Calculated properties

We ran r2SCAN on the point defect Au_{Pt} in Cu1 Pt1 Zr4 (space group P4/mmm, #123) (1/4 substitution) and found that its density of states within about 0.4 eV of the Fermi energy is 0.682 states/eV per atom.
We ran OFR2 on the point defect V_{Ta}^× in Ge1 Ta1 Ti1 (space group P31m, #157) (27-atom supercell) and found that its density of states within about 0.4 eV of the Fermi energy is 0.586 states/eV per atom.
We ran MS-PBEl on Ge substituting for Ni in LaNiO3 (space group R-3c) (1 in 8) and found that its density of states within about 0.4 eV of the Fermi energy is 0.243 states/eV per atom.
We ran PBEsol on Ba3 Fe2 O5 Te1 (space group P4/mmm, #123) (remark: not the ground state) and found that its density of states within about 0.4 eV of the Fermi energy is 0.468 states/eV per atom, its near-EF spin polarization is -23.16 % and its highest spin magnetic moment among all atomic sites is 3.213 μ_B.
When Ba3NiRu2Ir3As6 (space group F222) is calculated with r2SCAN, the density of states within about 0.4 eV of the Fermi energy is 0.538 states/eV per atom and the ΔE_mix vs. I-4m2 BaRuIrAs2 and I-4m2 BaNiIrAs2 is 0.310 meV/atom.
When the point defect Zr_{Ti} in Po1 Ti1 (space group P6_3/mmc, #194) (1/18 substitution) is calculated with r2SCAN (remark: doubtful: it relaxed to a cell whose proportions differ from the given one's by over 8%), the density of states within about 0.4 eV of the Fermi energy is 1.099 states/eV per atom.
We ran r2SCAN+rVV10 on Hf1 Pd4 Pt3 (space group C2/m, #12) and found that its density of states within about 0.4 eV of the Fermi energy is 0.790 states/eV per atom.
We ran r2SCAN on the point defect Te_{S}^× (site 2 of 4) in ordered In1.5Ga0.5S2Te (space group Cm, #8) (30-atom supercell) and found that its density of states within about 0.4 eV of the Fermi energy is 0.061 states/eV per atom.
We ran LDA on the point defect Si_{Al} in ordered In0.6Al0.4P (space group C2/m, #12) (1/6 substitution) (remark: doubtful: the cells may differ in a second way, such as a distortion that only some of them made, so their differences needn't come from the stated change) and found that its density of states within about 0.4 eV of the Fermi energy is 0.315 states/eV per atom.
We ran r2SCAN on a neutral Ta vacancy (site 1 of 2) in ZrTa3C4 (space group R-3m) (32-atom cell) and found that its density of states within about 0.4 eV of the Fermi energy is 0.247 states/eV per atom.
When the point defect Zr_{Ta} (site 2 of 4) in C6 Ta4 Ti1 W1 (space group P3m1, #156) (1/16 substitution) is calculated with r2SCAN+SOC, the density of states within about 0.4 eV of the Fermi energy is 0.302 states/eV per atom.
We ran HSE06 on ZrIrP (space group P31m) and found that its density of states within about 0.4 eV of the Fermi energy is 0.413 states/eV per atom.
When Cs substituting for K (12-fold site) in K8Na3Tl13 (space group R-3m) (1 in 8) is calculated with r2SCAN, the density of states within about 0.4 eV of the Fermi energy is 0.433 states/eV per atom.
We ran r2SCAN+rVV10+SOC on Cu1 Si1 Y1 (space group P4/nmm, #129) and found that its density of states within about 0.4 eV of the Fermi energy is 0.341 states/eV per atom.
We ran LDA on Pd1 Sr2 Zn1 (space group R3m, #160) and found that its density of states within about 0.4 eV of the Fermi energy is 0.567 states/eV per atom.
When the point defect V_{Ga}^× in Ga1 Mn4 Ta1 (space group F-43m, #216) (24-atom supercell) is calculated with HSE06, the density of states within about 0.4 eV of the Fermi energy is 0.457 states/eV per atom, the near-EF spin polarization is -24.77 %, the total magnetization of the cell is 51.54 μ_B and the highest spin magnetic moment among all atomic sites is 3.593 μ_B.